Simulation summary

HfRuPtSi$_{2}$ (hafnium ruthenium platinum silicide) (I$\bar{4}$m2, no. 119) / PBE / in-plane ρ$_{0}$ × λ (⊥ c): 16.44 10⁻¹⁶ Ω m² / c-axis resistivity–mean free path product: 9.702 10⁻¹⁶ Ω m² / polycrystalline Poisson's ratio ν (Hill average): 0.310 / speed of sound (longitudinal, polycrystalline): 5.279 km s⁻¹ / isotropic aggregate V$_{S}$: 2.769 km s⁻¹ / elastic Debye temperature θ$_{D}$: 368.8 K
epsilon-zirconium(II) hydride / BLYP / in-plane ρ$_{0}$ × λ (⊥ c): 20.12 10⁻¹⁶ Ω m² / c-axis resistivity–mean free path product: 18.38 10⁻¹⁶ Ω m²
Ca$_{2}$O (calcium oxide) (R$\bar{3}$m, no. 166), using the Ca$_{2}$N cell parameters / PBE+D3(BJ) / in-plane ρ$_{0}$ × λ (⊥ c): 28.55 10⁻¹⁶ Ω m² / c-axis resistivity–mean free path product: 78.69 10⁻¹⁶ Ω m²
RhAl (rhodium aluminide) (P3m1, no. 156) / PBEsol / in-plane ρ$_{0}$ × λ (⊥ c): 5.885 10⁻¹⁶ Ω m² / c-axis resistivity–mean free path product: 20.06 10⁻¹⁶ Ω m²
PtNiSi$_{2}$ (platinum nickel silicide) (P4mm, no. 99) / PBEsol / in-plane ρ$_{0}$ × λ (⊥ c): 19.30 10⁻¹⁶ Ω m² / c-axis resistivity–mean free path product: 13.00 10⁻¹⁶ Ω m²
tetragonal lanthanum carbide (I4/mmm, no. 139), at 6 GPa / PBE / in-plane ρ$_{0}$ × λ (⊥ c): 14.00 10⁻¹⁶ Ω m² / c-axis resistivity–mean free path product: 9.379 10⁻¹⁶ Ω m²
Al2PAs (R-3m) / PBEsol / in-plane ρ$_{0}$ × λ (⊥ c): 13.28 10⁻¹⁶ Ω m² / c-axis resistivity–mean free path product: 15.96 10⁻¹⁶ Ω m²
intermetallic RuCuNi (P3m1, no. 156) / PBE / in-plane ρ$_{0}$ × λ (⊥ c): 5.400 10⁻¹⁶ Ω m² / c-axis resistivity–mean free path product: 9.388 10⁻¹⁶ Ω m²
TaRhCu2 (P4/mmm) / PBEsol / in-plane ρ$_{0}$ × λ (⊥ c): 6.853 10⁻¹⁶ Ω m² / c-axis resistivity–mean free path product: 12.73 10⁻¹⁶ Ω m²
intermetallic HfTaMo$_{2}$ (P4/mmm, no. 123) / PBEsol / in-plane ρ$_{0}$ × λ (⊥ c): 5.103 10⁻¹⁶ Ω m² / c-axis resistivity–mean free path product: 5.366 10⁻¹⁶ Ω m²
NbO$_{2}$ (niobium(IV) oxide) (R3m, no. 160) / PBE+D3(BJ) / in-plane ρ$_{0}$ × λ (⊥ c): 7.648 10⁻¹⁶ Ω m² / c-axis resistivity–mean free path product: 397.5 10⁻¹⁶ Ω m²
intermetallic Au$_{2}$CuIn (P3m1, no. 156) / PBEsol / in-plane ρ$_{0}$ × λ (⊥ c): 12.27 10⁻¹⁶ Ω m² / c-axis resistivity–mean free path product: 13.03 10⁻¹⁶ Ω m²
Al (aluminium) (I4$_{1}$/amd, no. 141) / optB88-vdW / in-plane ρ$_{0}$ × λ (⊥ c): 5.215 10⁻¹⁶ Ω m² / c-axis resistivity–mean free path product: 4.306 10⁻¹⁶ Ω m²
intermetallic NiCu$_{2}$Zn (P4/mmm, no. 123) / PBEsol / in-plane ρ$_{0}$ × λ (⊥ c): 9.527 10⁻¹⁶ Ω m² / c-axis resistivity–mean free path product: 18.57 10⁻¹⁶ Ω m²
intermetallic AgAl (P$\bar{6}$m2, no. 187) / PBE / in-plane ρ$_{0}$ × λ (⊥ c): 11.97 10⁻¹⁶ Ω m² / c-axis resistivity–mean free path product: 11.86 10⁻¹⁶ Ω m²
intermetallic NbWMo (I4mm, no. 107) / PBEsol / in-plane ρ$_{0}$ × λ (⊥ c): 8.220 10⁻¹⁶ Ω m² / c-axis resistivity–mean free path product: 9.944 10⁻¹⁶ Ω m²
intermetallic TaIrCo$_{2}$ (P4/mmm, no. 123) / PBEsol / in-plane ρ$_{0}$ × λ (⊥ c): 10.91 10⁻¹⁶ Ω m² / c-axis resistivity–mean free path product: 8.503 10⁻¹⁶ Ω m²
PtCu3 (R-3m), on the lattice of CoCu3 / PBEsol / in-plane ρ$_{0}$ × λ (⊥ c): 6.512 10⁻¹⁶ Ω m² / c-axis resistivity–mean free path product: 9.891 10⁻¹⁶ Ω m²
intermetallic AuCuSnBi (P3m1, no. 156) / PBE / in-plane ρ$_{0}$ × λ (⊥ c): 9.318 10⁻¹⁶ Ω m² / c-axis resistivity–mean free path product: 13.12 10⁻¹⁶ Ω m²
γ-titanium monoaluminide / PBE / in-plane ρ$_{0}$ × λ (⊥ c): 8.383 10⁻¹⁶ Ω m² / c-axis resistivity–mean free path product: 10.47 10⁻¹⁶ Ω m²
intermetallic Pd$_{2}$CoNi (P$\bar{6}$m2, no. 187), using the Fe$_{2}$CoNi cell parameters / PBEsol / in-plane ρ$_{0}$ × λ (⊥ c): 4.688 10⁻¹⁶ Ω m² / c-axis resistivity–mean free path product: 6.055 10⁻¹⁶ Ω m²
intermetallic MoCu (P4/nmm, no. 129) / PBEsol / in-plane ρ$_{0}$ × λ (⊥ c): 9.331 10⁻¹⁶ Ω m² / c-axis resistivity–mean free path product: 12.47 10⁻¹⁶ Ω m²
AlInNSb (R3m, no. 160) / PBEsol / in-plane ρ$_{0}$ × λ (⊥ c): 26.87 10⁻¹⁶ Ω m² / c-axis resistivity–mean free path product: 56.69 10⁻¹⁶ Ω m²
intermetallic RuIrAgCu (P3m1, no. 156) / PBE / in-plane ρ$_{0}$ × λ (⊥ c): 5.994 10⁻¹⁶ Ω m² / c-axis resistivity–mean free path product: 14.51 10⁻¹⁶ Ω m²